Calculated properties

* oxygen vacancy point defect in non-crystalline In2O3, 180-atom model no. 6: HSE06 (relaxed in HSE06) + transition-state theory with r2SCAN prefactors (remark: a learned potential made the glass; not checked against measurements; corrected for the glass's own relaxation) diffusion activation energy of the defect (charge state +2, 100–400 °C) 1.28 eV, log10 of the diffusion pre-exponential factor D0 in cm²/s, charge state +2, 100 to 400 °C 0.5